PET-MAD-S 1.6 (machine-learned potential) predicts that the Ti2PtSi2(100) surface in P4/mbm (15.4 Å film) has an E_surf of 2.10 J/m2.
SevenNet-l3i5 (machine-learned potential) gives NiPdSe2 in Pnnm a mixing energy relative to PdSe and NiSe in the P63/mmc structure of 6.150 meV/atom.